compound	space group	case	theory	remark	defect formation energy [eV]
Y$_5$S$_6$	C2/m, no. 12	neutral Y vacancy (V$_\text{Y}$) (site 3 of 3), S-rich case, periodic cell with 33 atoms	DFT (PBEsol)	-	-2.1
La9ScSn2	P4/mmm	neutral La vacancy (site 4 of 4), 24-atom cell, from the pure elements	DFT (r2SCAN)	-	1.0
Ba2Ir3AgSn4	P-4m2	neutral Sn vacancy (site 3 of 3), 30-atom cell, from the pure elements	DFT (r2SCAN)	-	1.4
TaOCl2Br	C2/m	neutral Br vacancy, 30-atom cell, from the pure elements	vdW-DF2	doubtful: it includes the strain energy of another functional's geometry	2.4
Ta4CuTe4Se4	F-43m	neutral Se vacancy, 52-atom cell, from the pure elements	r2SCAN+D3(BJ)	-	3.8
TaHf$_3$Se$_8$	P-3m1, no. 164	neutral interstitial Hf (Hf$_\text{i}$), 36-atom cell, chemical potentials of the pure elements	SOGGA11	doubtful: it includes the strain energy of another functional's geometry	-1.4
Al$_3$InAsSb$_3$	Pm, no. 6	neutral As antisite on the Sb site (As$_\text{Sb}$) (next to 4 Al), 32-atom cell, chemical potentials of the pure elements	r2SCAN+D4	-	-0.4
Rh$_2$MgSi	Fm-3m, no. 225	neutral Si antisite on the Mg site (Si$_\text{Mg}$), 32-atom cell, chemical potentials of the pure elements	PET-MAD-S 1.6 (machine-learned potential)	-	0.2
In$_5$Pt$_{11}$	P2/m, no. 10	neutral Pt vacancy (V$_\text{Pt}$) (site 3 of 7), Pt-rich case, periodic cell with 32 atoms	SOGGA11	doubtful: it includes the strain energy of another functional's geometry	1.0
AlGa$_2$InAs$_4$	I-42m, no. 121	neutral interstitial Li (Li$_\text{i}$), 32-atom cell, chemical potentials of the pure elements	DFT (r2SCAN)	-	0.3
Bi$_2$Ba$_4$O	P2$_1$/m, no. 11	neutral Bi vacancy (V$_\text{Bi}$) (8-fold site), 28-atom cell, chemical potentials of the pure elements	r2SCAN+D3(BJ)	-	3.6
Cd$_2$MgS$_2$Se	Cm, no. 8	neutral interstitial Mg (Mg$_\text{i}$), 36-atom cell, chemical potentials of the pure elements	PET-OMAD-S (machine-learned potential)	-	1.0
Sc$_8$Te	P-62m, no. 189	neutral interstitial C (C$_\text{i}$), Te-rich case, periodic cell with 27 atoms	hybrid DFT (HSE06)	doubtful: it includes the strain energy of another functional's geometry	-1.6
TaZr$_3$Hf$_3$N$_8$	R-3m, no. 166	neutral Zr vacancy (V$_\text{Zr}$), 30-atom cell, chemical potentials of the pure elements	r2SCAN+SOC	doubtful: it includes the strain energy of another functional's geometry	2.9
Y2Au4Zn5	Fmmm	neutral Au-on-Zn antisite (site 3 of 3), 33-atom cell, from the pure elements	hybrid DFT (HSE06)	doubtful: it includes the strain energy of another functional's geometry	0.3
V$_3$ScB$_8$	P6/mmm, no. 191	neutral Sc vacancy (Vac$_\text{Sc}$), 48-atom cell, chemical potentials of the pure elements	DFT (r2SCAN)	-	4.4
Sn$_4$Ge$_9$Si$_3$	P1, no. 1	neutral Si vacancy (V$_\text{Si}$) (next to 3 Ge and 1 Sn), 32-atom cell, chemical potentials of the pure elements	DFT (r2SCAN)	doubtful	1.5
AlAg$_3$	P4/mmm, no. 123	neutral Ag vacancy (V$_\text{Ag}$) (site 3 of 4), Al-rich case, periodic cell with 32 atoms	MACE-MPA-0 (machine-learned potential)	-	0.6
W$_3$NbS$_3$Se$_5$	Cm, no. 8	neutral W vacancy (V$_\text{W}$) (site 2 of 3), 24-atom cell, chemical potentials of the pure elements	r2SCAN+D3(BJ)	doubtful: the cell, or its vacuum, may be too small for this result	3.8
AlGa$_3$Au$_4$Sr$_2$	P-4m2, no. 115	neutral Ga antisite on the Au site (Ga$_\text{Au}$) (site 1 of 3), 30-atom cell, chemical potentials of the pure elements	rev-vdW-DF2	doubtful: it includes the strain energy of another functional's geometry	0.2
NbHf$_4$N$_4$	I4/m, no. 87	neutral interstitial H (H$_\text{i}$), 36-atom cell, chemical potentials of the pure elements	vdW-DF3-opt1	doubtful: it includes the strain energy of another functional's geometry	-0.6
W3Mo3Ru7	R3m	neutral Mo vacancy (next to 2 Mo and 6 Ru), 52-atom cell, from the pure elements	DFT (r2SCAN)	-	3.0
Mn4FeGe3	P-31m	neutral Fe vacancy, 32-atom cell, from the pure elements	DFT (PBEsol)	-	0.9
Al$_2$PAs	C2, no. 5	neutral Al vacancy (V$_\text{Al}$) (next to 2 As and 2 P), 36-atom cell, chemical potentials of the pure elements	PET-OMat-S (machine-learned potential)	doubtful: the cell, or its vacuum, may be too small for this result	3.6